r²SCAN+U+rVV10 gives WO3N2H4 (P3221) (remark: has imaginary modes) a highest phonon frequency ω_max of 3397 cm⁻¹ and a highest Γ-point LO phonon wavenumber of 3397 cm⁻¹. r²SCAN+U+rVV10 gives K2Mn3Cl8 (C2/m) a vibrational Helmholtz energy A_vib at 50 K of 27 meV/atom, a vibrational Helmholtz energy A_vib at 100 K of 22 meV/atom, a vibrational Helmholtz energy A_vib at 200 K of 1 meV/atom, a vibrational Helmholtz energy A_vib at 298 K of -32 meV/atom, a vibrational Helmholtz energy A_vib at 600 K of -176 meV/atom and a vibrational Helmholtz energy A_vib at 1000 K of -427 meV/atom. r²SCAN+rVV10 and r²SCAN gives KAs4O6I (P6/mmm) a Fröhlich coupling constant α for electrons of 2.45, a polaron binding energy E_pol (electron) of 92 meV, a m*_pol (electron) of 0.96 m_0, a Fröhlich coupling constant α for holes of 3.15, a hole polaron binding energy of 117 meV and an effective mass of the hole polaron of 1.8 m_0. r²SCAN+U+rVV10 gives BaCrSn2F8 (P-1) (at 300 K) a phonon frequency below which 50% of the heat is carried of 40 cm⁻¹ and a phonon frequency below which 90% of the heat is carried of 205 cm⁻¹. r²SCAN+rVV10 gives boron trisulfide (P21/c) a vibrational Helmholtz energy A_vib at 50 K of 79 meV/atom, a vibrational Helmholtz energy A_vib at 100 K of 76 meV/atom, a vibrational Helmholtz energy A_vib at 200 K of 64 meV/atom, a vibrational Helmholtz energy A_vib at 298 K of 46 meV/atom, a vibrational Helmholtz energy A_vib at 600 K of -44 meV/atom and a vibrational Helmholtz energy A_vib at 1000 K of -216 meV/atom. r²SCAN+rVV10 gives BaYAgTe3 (Cmcm) (at 300 kelvin) a κ_lat of 1.4 W/m-K, an isotopically pure κph of 1.4 W/m-K, a κph with boundary scattering for 100 nm grains of 1.1 W/m-K, a phonon thermal diffusivity Dph of 1.1 mm²/s, a volumetric heat capacity at constant volume of 1.27 MJ/(m³ K) and a Cv-weighted anharmonic phonon linewidth as % of frequency of 2.3. r²SCAN+rVV10 gives SrCa2BiN (P4/mmm) (at 600 kelvin) a κph ∥ a of 2.3 W/m-K, a phonon thermal conductivity along b of 2.3 W/m-K and a κL,c of 1.8 W/m-K. r²SCAN gives Hf3Ni2Si3 (Cmcm) a Si rms displacement from equilibrium along a, ⟨u_a²⟩^(1/2), at 298 K of 0.062 Å, an rms vibrational amplitude of Si in the b direction at 298 K of 0.073 Å and a 298 K rms displacement ⟨u_c²⟩^(1/2) of silicon atoms of 0.063 Å. r²SCAN gives BaPd2S4 (P21/m) (at 600 kelvin) a κ_lat of 1.4 W/m-K, an isotopically pure κph of 1.4 W/m-K, a κph with boundary scattering for 100 nm grains of 1.2 W/m-K, a phonon thermal diffusivity Dph of 0.78 mm²/s, a volumetric heat capacity at constant volume of 1.80 MJ/(m³ K) and a Cv-weighted anharmonic phonon linewidth as % of frequency of 3.6. r²SCAN gives the N 1s core level of Ga4As3N (P-43m) (reference: TiN, in space group 225) a binding energy EB (EF = 0) of 396.84 eV, a chemical shift of the core level of -0.33 eV, an initial-state component of the XPS chemical shift of -0.05 eV and a core-hole screening contribution to the binding energy shift of -0.28 eV. HSE06 + SOC predicts that BaCu2Se2 (I4/mmm) has a Seebeck tensor component Saa at 600 K without doping of -751 μV/K, a Seebeck tensor component Saa at 900 K without doping of -494 μV/K, a thermopower S (undoped, c direction, 600 K) of 1100 μV/K and a thermopower S (undoped, c direction, 900 K) of 802 μV/K. r²SCAN predicts that RbCd(NO2)3 (R3) (remark: signs depend on the cell's orientation) has an electronic EO coefficient r33^el of 3.84 pm/V, an electronic EO coefficient r13^el of 1.36 pm/V, an electronic EO coefficient r51^el of 1.36 pm/V, an electronic EO coefficient r41^el of 0.00 pm/V, an electronic EO coefficient r11^el of -0.15 pm/V and an electronic EO coefficient r22^el of 0.16 pm/V. r²SCAN+rVV10 predicts that Cu2InGaTe4 (I-42m) has an E_above_hull of 4 meV/atom, an atomisation energy per atom of 3.32 eV per atom, a ρ of 6.03 g cm⁻³ and a formation energy per atom including spin-orbit coupling of -0.314 eV per atom. r²SCAN gives La2CuP2O (C2/m) (at 600 K) an intragranular κ_lat along the a axis (grain size 100 nm) of 1.3 W/m-K, an intragrain lattice thermal conductivity along b for a grain size of 100 nm of 2.9 W/m-K and a single-grain lattice thermal conductivity κl (c axis, 100 nm grain) of 1.4 W/m-K. r²SCAN+U+rVV10 gives NiMn5O12 (C2/m) (remark: without LO-TO splitting) a top zone-centre optical mode of 656 cm⁻¹. r²SCAN predicts that SrAl4S7 (Pmn21) has a Sr-projected mean phonon frequency of 68 cm⁻¹, an Al-projected mean phonon frequency of 335 cm⁻¹ and a S-projected mean phonon frequency of 251 cm⁻¹. r²SCAN gives orthorhombic dicobalt silicide (at 300 kelvin) a phonon frequency below which 50% of the heat is carried of 97 cm⁻¹ and a phonon frequency below which 90% of the heat is carried of 234 cm⁻¹. r²SCAN + SOC predicts that free carriers (electrons) in Zn4TeSe2S (I-42m) has a maximum power factor divided by relaxation time at 300 K of 1.5 ×10¹⁰ W/(m K² s), a maximum power factor divided by relaxation time at 600 K of 4.0 ×10¹⁰ W/(m K² s) and a maximum power factor divided by relaxation time at 900 K of 7.2 ×10¹⁰ W/(m K² s). HSE06 + SOC gives free carriers (electrons) in 4H-carborundum a maximum power factor divided by relaxation time at 300 K of 13 ×10¹⁰ W/(m K² s), a maximum power factor divided by relaxation time at 600 K of 45 ×10¹⁰ W/(m K² s) and a maximum power factor divided by relaxation time at 900 K of 85 ×10¹⁰ W/(m K² s). r²SCAN+U predicts that RbW3Cl9 (P-3) has a 298 K rms displacement ⟨u_c²⟩^(1/2) of rubidium atoms of 0.239 Å, an rms displacement of Rb perpendicular to c at 298 K of 0.205 Å, a 298 K rms displacement ⟨u_c²⟩^(1/2) of tungsten atoms of 0.129 Å, an rms displacement of W perpendicular to c at 298 K of 0.133 Å, a 298 K rms displacement ⟨u_c²⟩^(1/2) of chlorine atoms of 0.160 Å and an rms displacement of Cl perpendicular to c at 298 K of 0.164 Å. HSE06 + SOC gives Cu2ZnSnSe3S (Cm) an intrinsic carrier concentration at 600 K of 1.8e+16 cm^-3 and an intrinsic carrier concentration at 900 K of 3.8e+17 cm^-3. r²SCAN+rVV10 gives BaCa2Bi2 (P-3m1) (at 600 kelvin) a frequency ω at which the normalized cumulative κL of 100 nm grains reaches 50% of 41 cm⁻¹ and a frequency ω at which the normalized cumulative κL of 100 nm grains reaches 90% of 67 cm⁻¹. r²SCAN predicts that A15 Nb3Te has a phonon energy ħω below which 50% of the resistivity ρ(77 K) arises of 18 meV. r²SCAN + SOC predicts that Bi3ScO7 (C2221) (remark: The undoped crystal's own electrons and holes change the coefficient by 10 μV/K or more up to 10²⁰ per cm³ at 300 K, up to 10²¹ at 600 K and up to 10²¹ at 900 K, and the second set's often at heavier doping and lower temperature too. Those values, of which some even have their sign reversed, hang on the overlap, and on giving electrons and holes the same relaxation time. r2SCAN can close a real gap. HSE06 gives these bands a gap of 0.12 eV) has an undoped electrical conductivity over relaxation time along the c axis at 300 K of 1.4 ×10¹⁸ per Ω m s, an undoped electrical conductivity over relaxation time along the c axis at 600 K of 3.4 ×10¹⁸ per Ω m s and an undoped electrical conductivity over relaxation time along the c axis at 900 K of 6.4 ×10¹⁸ per Ω m s.